Simulation summary

We ran HSE06 on r2SCAN geometries (VASP) on interstitial He at the (4,1) stacking fault on the (0001) plane of SiC [No. 186] (polytype: 4H, Zhdanov order: toward the Si face, charge: 0, reference: same defect at its lowest-energy bulk site) (remark: not checked against measurements) and found that its site energy (0.9 Å from the fault's middle towards the cation face, beside 4 Si) is 0.567 eV and its site energy (3.7 Å from the fault's middle towards the cation face, beside 3 Si and 3 C) is -0.009 eV.
When Te substituting for Ge at the (111) coherent twin boundary in Ge [No. 227] (q = 0, with respect to the same defect in the bulk) is calculated with HSE06 on r2SCAN geometries (VASP) (remark: not checked against measurements; the reference site may not be converged; the charge may not stay on the guest; a lower structure may be missing), the site energy (1.2 Å from the fault's middle, in hexagonal stacking) is -0.114 eV and the site energy (2.1 Å from the fault's middle, in cubic stacking) is -0.402 eV.
We ran HSE06 on r2SCAN geometries (VASP) on Ga-site Tl at the (111) ISF in GaP [No. 216] (q = 0, with respect to the same defect in the bulk) (remark: not checked against measurements) and found that its site energy (0.4 Å from the fault's middle towards the cation face, in hexagonal stacking) is -0.037 eV and its site energy (2.8 Å from the fault's middle towards the anion face, in hexagonal stacking) is -0.029 eV.
When interstitial K at the extrinsic stacking fault on (111) in Si [Fd-3m] (charge +1, relative to its lowest site in the bulk) is calculated with HSE06 on r2SCAN geometries (VASP) (remark: not checked against measurements), the site energy (0.4 Å from the fault's middle, beside 10 Si) is 0.003 eV and the site energy (3.1 Å from the fault's middle, beside 6 Si) is -1.561 eV.